Calculations on Rb2PtS2 in Immm (at 600 K) with r2SCAN+rVV10 yield a phonon frequency below which 50% of the heat is carried of 49 cm^-1 and a phonon frequency below which 90% of the heat is carried of 147 cm^-1.

Calculations on BaGeN₂ in Cmce, #64 (at 300 K) with r2SCAN yield a phonon frequency below which 50% of the heat is carried of 54 cm^-1 and a phonon frequency below which 90% of the heat is carried of 309 cm^-1.

Calculations on ZnNiPt₂O₆ in Cmmm, #65 (at 300 K) with r2SCAN+U yield a phonon frequency below which 50% of the heat is carried of 61 cm^-1 and a phonon frequency below which 90% of the heat is carried of 196 cm^-1.

With r2SCAN, we obtain for Ba₃Sc₂MoO₉ in P3̄m1, #164 (at 300 K) a phonon frequency below which 50% of the heat is carried of 65 cm^-1 and a phonon frequency below which 90% of the heat is carried of 289 cm^-1.

With r2SCAN+rVV10, we obtain for BaAu₂GeSe₃S in P1, #1 (at 300 K) a phonon frequency below which 50% of the heat is carried of 23 cm^-1 and a phonon frequency below which 90% of the heat is carried of 63 cm^-1.

Calculations on Sr4AsPBr2 in P2/m (at 600 K) with r2SCAN+rVV10 yield a phonon frequency below which 50% of the heat is carried of 50 cm^-1 and a phonon frequency below which 90% of the heat is carried of 123 cm^-1.

Calculations on Bi2W3O10(TeO3)2 in C2/c (at 600 K) with r2SCAN yield a phonon frequency below which 50% of the heat is carried of 48 cm^-1 and a phonon frequency below which 90% of the heat is carried of 462 cm^-1.

Calculations on SbSeI in Pnma, #62 (at 600 K) with r2SCAN+rVV10 yield a phonon frequency below which 50% of the heat is carried of 33 cm^-1 and a phonon frequency below which 90% of the heat is carried of 95 cm^-1.

With r2SCAN+rVV10, we obtain for Ga₂CrS₄ in P1̄, #2 (at 600 K) a phonon frequency below which 50% of the heat is carried of 66 cm^-1 and a phonon frequency below which 90% of the heat is carried of 123 cm^-1.

With r2SCAN, we obtain for ordered Cd₀.₇₅Zn₀.₂₅O in Pmn2₁, #31 (at 300 K) a phonon frequency below which 50% of the heat is carried of 52 cm^-1 and a phonon frequency below which 90% of the heat is carried of 118 cm^-1.

Calculations on Y₃ScO₆ in R3̄, #148 (at 600 K) with r2SCAN yield a phonon frequency below which 50% of the heat is carried of 70 cm^-1 and a phonon frequency below which 90% of the heat is carried of 159 cm^-1.

Calculations on ordered CdTe₀.₅Se₀.₅ in P4̄m2, #115 (at 300 K) with r2SCAN+rVV10 yield a phonon frequency below which 50% of the heat is carried of 23 cm^-1 and a phonon frequency below which 90% of the heat is carried of 68 cm^-1.

Calculations on AgZn₂GaTe₄ in I4̄2m, #121 (at 300 K) with r2SCAN+rVV10 yield a phonon frequency below which 50% of the heat is carried of 26 cm^-1 and a phonon frequency below which 90% of the heat is carried of 72 cm^-1.

Calculations on Ca₄Ta₂O₉ in P3̄c1, #165 (at 600 K) with r2SCAN yield a phonon frequency below which 50% of the heat is carried of 60 cm^-1 and a phonon frequency below which 90% of the heat is carried of 191 cm^-1.

Calculations on Ba₂Bi₂Si₄O₁₃ in C2/c, #15 (at 600 K) with r2SCAN yield a phonon frequency below which 50% of the heat is carried of 40 cm^-1 and a phonon frequency below which 90% of the heat is carried of 388 cm^-1.

Calculations on huntite-type LaFe₃(BO₃)₄ (at 300 K) with r2SCAN+U yield a phonon frequency below which 50% of the heat is carried of 82 cm^-1 and a phonon frequency below which 90% of the heat is carried of 214 cm^-1.

With r2SCAN+rVV10, we obtain for ordered SrTe₀.₂Se₀.₈ in I4/m, #87 (at 600 K) a phonon frequency below which 50% of the heat is carried of 56 cm^-1 and a phonon frequency below which 90% of the heat is carried of 102 cm^-1.

Calculations on Mo2SeS3 in P3m1 (at 600 K) with r2SCAN+rVV10 yield a phonon frequency below which 50% of the heat is carried of 100 cm^-1 and a phonon frequency below which 90% of the heat is carried of 162 cm^-1.

Calculations on Cu₂InGaTe₄ in I4̄2m, #121 (at 300 K) with r2SCAN+rVV10 yield a phonon frequency below which 50% of the heat is carried of 32 cm^-1 and a phonon frequency below which 90% of the heat is carried of 73 cm^-1.

Calculations on Hf2ZrPd4Sb4 in I-42m (at 600 K) with r2SCAN yield a phonon frequency below which 50% of the heat is carried of 41 cm^-1 and a phonon frequency below which 90% of the heat is carried of 93 cm^-1.

With r2SCAN+U, we obtain for LiCo₂O₄ in P2/m, #10 (at 300 K) a phonon frequency below which 50% of the heat is carried of 131 cm^-1 and a phonon frequency below which 90% of the heat is carried of 331 cm^-1.

With r2SCAN, we obtain for Na4RuH6 in R-3c (at 300 K) a phonon frequency below which 50% of the heat is carried of 53 cm^-1 and a phonon frequency below which 90% of the heat is carried of 145 cm^-1.

With r2SCAN+rVV10, we obtain for Ba₂InSbO in P2₁/m, #11 (at 300 K) a phonon frequency below which 50% of the heat is carried of 35 cm^-1 and a phonon frequency below which 90% of the heat is carried of 92 cm^-1.

With r2SCAN, we obtain for KP4N7 in Pnma (at 300 K) a phonon frequency below which 50% of the heat is carried of 90 cm^-1 and a phonon frequency below which 90% of the heat is carried of 359 cm^-1.

With r2SCAN+rVV10, we obtain for BiCdO₂Cl in P2₁/m, #11 (at 300 K) a phonon frequency below which 50% of the heat is carried of 39 cm^-1 and a phonon frequency below which 90% of the heat is carried of 322 cm^-1.

With r2SCAN, we obtain for Li2CdSiO4 in Pnma (at 600 K) a phonon frequency below which 50% of the heat is carried of 52 cm^-1 and a phonon frequency below which 90% of the heat is carried of 193 cm^-1.

With r2SCAN, we obtain for Ag₂CdSiS₄ in I4̄2m, #121 (at 300 K) a phonon frequency below which 50% of the heat is carried of 27 cm^-1 and a phonon frequency below which 90% of the heat is carried of 95 cm^-1.

With r2SCAN, we obtain for Sr6HfO8 in Fm-3m (at 300 K) a phonon frequency below which 50% of the heat is carried of 51 cm^-1 and a phonon frequency below which 90% of the heat is carried of 143 cm^-1.

With r2SCAN+rVV10, we obtain for orthorhombic SiP₂ in Pbam, #55 (at 300 K) a phonon frequency below which 50% of the heat is carried of 94 cm^-1 and a phonon frequency below which 90% of the heat is carried of 195 cm^-1.

Calculations on TbS₂ in P2₁/c, #14 (at 600 K) with r2SCAN yield a phonon frequency below which 50% of the heat is carried of 51 cm^-1 and a phonon frequency below which 90% of the heat is carried of 136 cm^-1.

Calculations on RbSnIO₆ in P6₃22, #182 (at 600 K) with r2SCAN yield a phonon frequency below which 50% of the heat is carried of 58 cm^-1 and a phonon frequency below which 90% of the heat is carried of 212 cm^-1.

With r2SCAN, we obtain for gudmundite (FeSbS) (at 300 K) a phonon frequency below which 50% of the heat is carried of 64 cm^-1 and a phonon frequency below which 90% of the heat is carried of 132 cm^-1.